non-crystalline InGaZnO4, Zn atom (neighbours O at 1.86, 1.87 and 1.92 Å; nearest metal Zn at 3.08 Å; 2.21 Å from the defect) at an O vacancy (charge +2; the missing O was bonded to 1 In, 1 Ga and 1 Zn; nearest metals In at 2.1 Å, Zn at 2.2 Å, Ga at 2.4 Å, Zn at 2.9 Å and Zn at 3.0 Å) by r²SCAN (remark: such values missed their lab check; a learned potential made the glass) -> C_Q(⁶⁷Zn) 57.5 MHz, EFG asymmetry parameter η 0.36